First-principles data

PBE0-D3(BJ)/SMD//B3LYP-D4 gives the reaction in which HF2⁻, accompanied by NH4⁺, splits the Si–N bond of the silicon nitride model fragment Si(NHSiH3)2(NH2)-NHSiH3 in an aqueous medium (3 additional explicit water molecules, 1 M preassociated etchant, associative pathway) (remark: this method missed its lab check) a free energy of the pre-reaction complex with respect to the isolated reactants at 25 °C of -6.4 kJ/mol, a G(TS1) − G(separated reactants) for Si–F formation at 25 °C of 31.0 kJ/mol, a G_rel of the 1st intermediate (adduct, T = 25 °C, referenced to separated reactants) of -31.4 kJ/mol, a Gibbs energy ΔG of transition state 2 (transfer of hydrogen) relative to the infinitely separated reactants at 25 °C of -0.5 kJ/mol, a ΔG of the second intermediate vs. separated reactants (adduct, 25 °C) of 2.2 kJ/mol and a free energy of the third activated complex (H transfer) relative to the sum of the individual reactant free energies at 25 °C of 8.6 kJ/mol.
rev-vdW-DF2//r2SCAN+rVV10 gives the etch step (*Ge)(*GeH)2GeBr + HF(g) → (*Ge)(*GeH)GeBrF + *GeH2 (HF breaking the Ge-Ge chain bond) on H/Ge(110) at a coverage of one H on every top-layer Ge atom (simulation box with 1.36 nm² in-plane area) (remark: not checked against measurements) an E_ads of the reactant (negative if bound) of -0.27 eV, a reaction energy from separated reactants to product of 1.05 eV and a reaction energy from separated reactants to product at the most favorable site found of 0.93 eV.
LAK on r2SCAN geometries gives an In atom (bonded to 6 O; 3.91 Å from the defect) at an O vacancy (charge 0; the missing O was bonded to 3 In and 1 Ga; nearest metals In at 1.7 Å, Ga at 1.8 Å, In at 2.2 Å, In at 2.6 Å and Ga at 3.0 Å) in amorphous indium gallium oxide with an atomic In:Ga ratio of 1:1 (remark: such values missed their lab check, which had only other elements; a learned potential made the glass) a ¹¹⁵In nuclear quadrupole coupling constant (C_Q) of 248 MHz.
r2SCAN+rVV10 gives Y-substituted wurtzite ZnO (cation-site fraction 12.5%) with compensating cation vacancies (cation-site fraction 6.25%) (no applied stress, one quasirandom Zn39Y6O48 supercell, single-domain homogeneous reversal by way of the h-BN-type structure) (remark: this method missed its lab check; includes an atom's hop to another site; real films switch at far lower fields) a homogeneous-switching coercive field from the path's steepest slope, forward of 15.7 MV/cm and a theoretical intrinsic coercivity from the steepest slope of the polarization-reversal path, backward of 11.8 MV/cm.
r2SCAN meta-GGA gives an O atom (bonded to 4 In; 3.69 Å from the defect) at an O vacancy holding two H (charge 0; as two H on metals; the missing O was bonded to 1 In and 2 Zn; nearest metals Zn at 2.0 Å, In at 2.1 Å, Zn at 2.3 Å, In at 3.4 Å and In at 3.4 Å) in amorphous indium zinc oxide with an atomic In:Zn ratio of 2:1 (remark: not checked against measurements; a learned potential made the glass; with the core hole its sign may differ) an O 1s BE shift (initial state only) vs. mean O BE of the defect-free film of 0.17 eV and an initial-state oxygen 1s core-electron binding energy minus that of the same atom without the defect of -0.06 eV.
DD-RSH-CAM predicts that an interstitial Ag atom in corundum-type Ga2O3 (remark: the guest may have taken a host atom's site) has an Ag–O nearest-neighbour bond length for charge +5 of 1.91 Å.
r2SCAN meta-GGA predicts that cubic Al2Pt [Fm-3m] (fluorite structure, uniaxial tension along [221], all other stress components relaxed) (remark: past the first instability in r2SCAN) has a lateral strain ε_lat normal to the plane containing the load axis and [1-10] at 25% longitudinal tensile strain of -13.8 %, a lateral strain ε_lat normal to the plane containing the load axis and [1-10] at 27.5% longitudinal tensile strain of -13.6 %, a lateral strain ε_lat normal to the plane containing the load axis and [1-10] at 30% longitudinal tensile strain of -13.4 % and a lateral strain ε_lat normal to the plane containing the load axis and [1-10] at 32.5% longitudinal tensile strain of -12.8 %.
rev-vdW-DF2 gives the band of the Si-O stretch of OH bonded to Mo and Si (2 modes per cell) at the reacting site after the step O-H* + MoO2Cl2 → O-MoO2Cl* + HCl on 4H-SiC(0001) passivated with one OH group per surface silicon (computational cell 1.0 nm² in area) (remark: an idealized termination; the product may have lower forms) an average length of the stretching bonds of 1.694 Å.
HSE06 on r2SCAN+rVV10 geometries gives antipolar orthorhombic (Pbca) HfO2 with Ti on 6.25% of the cation sites (clamped to the polar phase's (001) plane at 0% biaxial strain, in its own lowest orientation, one quasi-random Hf30Ti2O64 cell) (remark: not checked against measurements) a top of the occupied states relative to that of the polar orthorhombic Pca2_1 film, anion-aligned of -0.12 eV and an E_CBM − E_CBM(polar Pca21 film), aligned at the anions of -0.09 eV.
PBEsol at r2SCAN's lattice gives S on P's site next to interstitial H in zinc-blende InP [F-43m] (charge 0, C3v symmetry, local vibrational mode: the 3rd highest of 4 found about its light atoms, 2-fold degenerate, in a phonon gap) (remark: its lab check passed, but had no case like this; the structure may be metastable in r2SCAN) a harmonic wavenumber for a supercell of 64 lattice sites with single-k-point sampling of 247 1/cm.
LDA on r2SCAN+rVV10 geometries gives a wurtzite AlN(0001) capacitor with short-circuited Pt(111) electrodes (8 cation planes thick, fcc Pt strained to fit the film, abrupt single-domain model, with 1/3 N removed and 1/3 O added for each outermost cation at its top interface) (remark: not checked against measurements; an electrode reconstructed; such voltages were far off in lab checks, mostly with the wrong sign) a Vbi at D = 0 (top electron barrier minus bottom) of -0.43 V.
PBEsol ΔSCF on r2SCAN+rVV10 geometries predicts that a surface Hf atom (bonded to 4 O and 2 F, and to N of the adsorbate; 1.1 Å below the adsorbate-free surface's top heavy atom) beside intact adsorbed N2 on F-terminated monoclinic HfO2(001) (7.6 bridging F/nm²) (0.95 nm⁻² coverage) (remark: its lab check passed, but had no case like this; one of several forms of this termination; the surface is metastable, as it has a lower form; less sure for a transition metal in a compound) has a Hf 4f7/2 BE shift from the substrate signal of 0.22 eV.
HSE06-D3(BJ)//r2SCAN+rVV10 predicts that the reaction AsH2C(CH3)3(g) + Cl* → AsHC(CH3)3* + HCl(g) (exchange with a surface group; the molecule's H atom bonds to the surface group's Cl atom, and the rest of the molecule stays on the surface) at a surface Ga atom on otherwise clean GaAs(111)A-2×2 (a neighbouring As bears H, 1.66 nm² cell) (remark: not checked against measurements; the barrier may be largely the molecule's release from another site) has a barrier height referenced to the adsorbed state of 1.64 eV, an ETS − E(separated reactants) of 0.42 eV, a reverse barrier from the adsorbed products of 0.04 eV and an effective energy barrier including the desorption step (largest climb from any state to any later state) of 1.88 eV.
rev-vdW-DF2 gives Ir(MeCp)(cod) adsorbed on Ir(100) (cod: 1,5-cyclooctadiene) an adsorption-induced change in zero-point energy of -0.07 eV, a q_ads (Bader) of 0.24 e, an adsorption-induced work function change at a coverage of one adsorbate per 1.86 nm² of -1.61 eV and a highest harmonic vibrational frequency of the adsorbate of 3101 1/cm.
rev-vdW-DF2 gives H transfer to the surface (Si3H8* → SiH3SiHSiH3* + H*) on the Si-terminated (112) slab of tetragonal WSi2 with a preadsorbed F layer of 14.5 atoms nm⁻² (slab area 1.24 × 10⁻¹⁴ cm² per cell) (remark: this method missed its lab check on clean surfaces' barriers; the surface itself rearranges; the layer rearranges into a lower form than its reference; the layer has a lower arrangement that the search missed; counts from the reactant's rearranged layer; the top may be too high, as its layer is in a higher form than the reactant's; may include a further rebuilding of the surface) an activation energy (Ea) relative to the adsorbed reactant state of 0.71 eV.
DD-PBE0 on HSE06 geometries predicts that F on O's site next to Mg on Al's site in θ-Al2O3 [C2/m] (charge -1, spin 1/2, on the O site with 3 Al at a mean 1.83 Å and the Al site with 6 O at a mean 1.93 Å, about C1 symmetry, nucleus: Al with 4 O at 1.74 to 1.84 Å, 2.63 Å from the atom with the most spin) (remark: this charge is never the stable one; the isotropic part lacks core polarization) has a ²⁷Al isotropic hyperfine coupling constant of 160 MHz and a ²⁷Al dipolar hyperfine coupling b (A∥ = a_iso + 2b) of 14.2 MHz.